Calculated properties

compound  case  theory  remark  result
a free-standing (011) film of 8 cation layers cut from non-polar orthorhombic (Pbcn) ZrO2  indexed on a 5.0 × 5.6 × 5.2 Å cell, with 3 H2O taken up on each face per 38 Å² cell  r2SCAN+rVV10  not checked against measurements; the Pbcn crystal isn't quite a minimum; sensitive to the arrangement of H  cation sublattice layer spacing L1–L2 (L1 at the face with the higher vacuum level E_vac) 1.872 angstrom; cation sublattice layer spacing L2–L3 (L1 at the face with the higher vacuum level E_vac) 1.928 angstrom; cation sublattice layer spacing L3–L4 (L1 at the face with the higher vacuum level E_vac) 1.921 angstrom; cation sublattice layer spacing L4–L5 (L1 at the face with the higher vacuum level E_vac) 1.909 angstrom; cation sublattice layer spacing L5–L6 (L1 at the face with the higher vacuum level E_vac) 1.914 angstrom; cation sublattice layer spacing L6–L7 (L1 at the face with the higher vacuum level E_vac) 1.942 angstrom
unsupported 6-cation-layer HfO2 (010) slab cleaved from the antipolar Pbca phase  indices based on a 10.0 × 5.2 × 5.0 Å unit cell, -3% in-plane biaxial strain, no adsorbates  r2SCAN+rVV10  not checked against measurements  cation-plane spacing d(1–2), numbered from the outermost plane, mean of top and bottom 2.704 angstrom; cation-plane spacing d(2–3), numbered from the outermost plane, mean of top and bottom 2.676 angstrom; cation-plane spacing d(3–4), numbered from the outermost plane, mean of top and bottom 2.658 angstrom